Simulation summary

1. Ba2SbBr (R-3m): r2SCAN+rVV10 net magnetic moment 0.00 μB per atom
2. vacancy-ordered double perovskite Rb2HfCl6: r2SCAN+rVV10 density 3.70 g/cm³, energy above competing phases -108 meV/atom, cohesive energy 4.16 eV/atom
3. α-NaFeO2-type KBiSe2: r2SCAN+rVV10 formation energy -0.93 eV per atom
4. Mg2VN3 (Cmc21): DFT (r2SCAN) calculated band gap 2.20 eV
5. Sr2SbCl (R-3m, No. 166): hybrid DFT (HSE06) calculated band gap 1.61 eV
6. BaCu2Sn2 (I4/mmm, No. 139): DFT (r2SCAN) volume 23.9 Å³ per atom
7. vacancy-ordered double perovskite Rb2TiCl6 (Fm-3m): r2SCAN+rVV10 shear modulus 10 GPa, Young's modulus 26 GPa
8. BaAg2Ge2 (I4/mmm): DFT (r2SCAN) calculated band gap 0.00 eV
9. Rh3Bi2Se2 (C2/m): DFT (r2SCAN) net magnetic moment 0.00 μB per atom
10. TlYTe2 (R-3m, No. 166): r2SCAN+rVV10 formation energy -1.24 eV per atom
11. BaAg2Sn2 (I4/mmm, No. 139): DFT (r2SCAN) bulk modulus 54 GPa
12. AgGa2S3I (Cm, No. 8): r2SCAN with spin-orbit coupling spin splitting at the valence edge in r2SCAN 13 meV, Rashba coefficient of the valence edge in r2SCAN 0.48 eV Å, share of the valence edge's spins on one axis in r2SCAN 100 %, overall share of the valence edge's spins on one axis in r2SCAN 100 %, spin splitting at the conduction edge in r2SCAN 1 meV